First-principles data

## beta-trilithium tantalate, [001] axis strained uniaxially by +1%
MACE-MPA-0 (machine-learned potential) results
energy relative to the unstrained structure: 0.457 meV atom⁻¹
uniaxial tensile stress (negative in compression): 1.473 GPa

## tetragonal BaAu3Si (P4/nmm)
LDA results
N(E) within ~0.2 eV of E_F: 0.494 states/eV per atom